DFT results

At the rev-vdW-DF2 level, the sublimation In2(C8H18As)2(Et)4(s) → In2(C8H18As)2(Et)4(g) (C8H18As has SMILES CC(C)(C)[As-]C(C)(C)C) (molecular solid, P2/c, 2 f.u. per primitive cell) (remark: this method missed its lab check on differences between like compounds; probably too high, as the crystal has no thermal expansion or disorder) shows an entropy change from crystal to vapour at 298 K and a pressure of 1 bar of 262 J/(mol K).